Computed values

Ir(111)/wz-AlN(0001)/Ir(111) heterostructure under short-circuit conditions, thickness 8 cation planes, fcc-Ir strained in plane to the ferroelectric, atomically sharp interfaces, monodomain, plane index increasing along P by r2SCAN+rVV10 (remark: not checked against measurements) → LDOS at EF (cation plane 1) 0.011 per eV per cation, LDOS at EF (cation plane 2) 0.0011 per eV per cation, LDOS at EF (cation plane 3) 0.00013 per eV per cation, LDOS at EF (cation plane 4) 2.1e-05 per eV per cation, LDOS at EF (cation plane 5) 5.3e-05 per eV per cation, LDOS at EF (cation plane 6) 0.00052 per eV per cation
orthorhombic (Pca2_1) Hf0.5Zr0.5O2(111) ferroelectric capacitor with Ru(0001) electrodes at zero bias, 6 cation planes thick, ordered alloy, hcp Ru strained to fit the film, abrupt single-domain model, polarization counted from cubic fluorite, with Y in place of all the outermost cations and 1/2 O removed for each outermost cation at its top interface, polarized away from the top interface, planes counted from the interface that the polarization points away from by r2SCAN+rVV10 (remark: not checked against measurements) → LDOS at EF (cation plane 1) 0.067 per eV per cation, LDOS at EF (cation plane 2) 0.0020 per eV per cation, LDOS at EF (cation plane 3) 9.8e-05 per eV per cation, LDOS at EF (cation plane 4) 0.00029 per eV per cation, LDOS at EF (cation plane 5) 0.0056 per eV per cation, LDOS at EF (cation plane 6) 0.11 per eV per cation
MFM capacitor at 0 V (ferroelectric: tetragonal P4mm PbTiO3 (001), both electrodes: Pt (001)), 17 cation planes thick, ending in PbO, fcc Pt strained to fit the film, abrupt single-domain model, with Ca in place of all the outermost cations at its top interface, polarized away from the top interface, planes counted from the interface that the polarization points away from by r2SCAN+rVV10 (remark: not checked against measurements) → LDOS at EF (cation plane 1) 0.015 per eV per cation, LDOS at EF (cation plane 2) 0.0084 per eV per cation, LDOS at EF (cation plane 3) 0.00052 per eV per cation, LDOS at EF (cation plane 4) 0.00040 per eV per cation, LDOS at EF (cation plane 5) 2.6e-05 per eV per cation, LDOS at EF (cation plane 6) 2.4e-05 per eV per cation
shorted Hf0.5Zr0.5O2 FeCAP (Pca21 phase, (001) orientation) with CoAl(110) on both sides, 8 cation planes thick, ordered alloy, CsCl-type CoAl strained to fit the film, abrupt single-domain model, polarization counted from cubic fluorite, polarized from bottom to top, with one O moved from the film's outermost layer into the electrode at the top interface, one per 79 Å², neutral cell, planes counted from the interface that the polarization points away from by r2SCAN+rVV10 (remark: not checked against measurements; the electrode is strained by up to 6.9%) → LDOS at EF (cation plane 1) 0.033 per eV per cation, LDOS at EF (cation plane 2) 0.0025 per eV per cation, LDOS at EF (cation plane 3) 0.00011 per eV per cation, LDOS at EF (cation plane 4) 1.1e-05 per eV per cation, LDOS at EF (cation plane 5) 3e-05 per eV per cation, LDOS at EF (cation plane 6) 0.00039 per eV per cation